Simulation summary

rev-vdW-DF2//r²SCAN+rVV10 run on a-Al₂O₃ (7.2 OH/nm²), reaction O-H* + MoOCl4 → O-MoOCl3* + HCl at a full inhibitor layer of bis(dimethylamino)dimethylsilane (bound by SiMe2(NMe2)2 + H* → SiC4H12N* + C2H7N; 1.8 per nm²), 1.11 nm² cell (remark: not checked against measurements; from a constrained structure, not a true saddle; one patch of a glass that a learned potential made; the products lie above the transition state; the slab has a lower form) finished: transition-state energy (relative to the separated reactants) = -0.44 eV, shift of the transition-state energy by the inhibitor (inhibited less uninhibited surface, each at its best site) = 0.55 eV
optB88-vdW//r²SCAN+rVV10 run on Ru(0001) (clean surface), reaction Hf(NMe2)4 → C8H23HfN4* + H* (by C-H scission; Hf(NMe2)4 = tetrakis(dimethylamido)hafnium) at a full inhibitor layer of hexafluoroacetylacetone (enol) (bound by Hhfac → C5HO2F6* + ½ H2; 2.5 per nm²), 1.57 nm² cell (remark: not checked against measurements; the inhibitors move aside, over an unknown barrier) finished: transition-state energy (relative to the separated reactants) = -0.23 eV, activation barrier (from the adsorbed state) = 0.86 eV, shift of the transition-state energy by the inhibitor (inhibited less uninhibited surface, each at its best site) = 2.50 eV
r²SCAN+rVV10 run on amorphous Si₃N₄ network, reaction Si-N + H2S → Si-SH + H-N of one molecule with one Si-N bond, lowest found in a search over such bonds (remark: barely checked against measurements; a learned potential made the glass; probably about 0.2 eV too low, to judge by coupled cluster on molecules; the molecule may have easier ways to react) finished: transition-state energy (relative to the free gas and the empty glass) = 3.30 eV
ωB97M-V//r²SCAN+rVV10 run on a-SiO₂ (4.1 OH/nm²), reaction [C2H2N3]* + Ru(EtCp)2 → EtCp* + [C2H2N3]Ru(EtCp) (Ru(EtCp)2 = bis(ethylcyclopentadienyl)ruthenium) at a full inhibitor layer of 1,2,4-triazole (bound by triazole + OH* → C2H2N3* + H2O; 3.4 per nm²), less one molecule per cell,, 1.45 nm² cell (remark: not checked against measurements; a higher saddle may lie on the way; from a constrained structure, not a true saddle; one patch of a glass that a learned potential made; the slab has a lower form) finished: transition-state energy (relative to the separated reactants) = 2.75 eV, activation barrier (from the adsorbed state) = 3.72 eV
rev-vdW-DF2//r²SCAN+rVV10 run on W(110) (clean surface), reaction Hf(NMe2)4 → Hf(NMe2)3* + NMe2* (Hf(NMe2)4 = tetrakis(dimethylamido)hafnium) at a full inhibitor layer of 1,3-diisopropylimidazol-2-ylidene (bound by IiPr → C9H15N2* + ½ H2; 1.3 per nm²), 1.48 nm² cell (remark: not checked against measurements; from a constrained structure, not a true saddle; the top may be a constrained point on the way into the layer) finished: transition-state energy (relative to the separated reactants) = -0.01 eV, activation barrier (from the adsorbed state) = 0.92 eV, shift of the transition-state energy by the inhibitor (inhibited less uninhibited surface, each at its best site) = 2.99 eV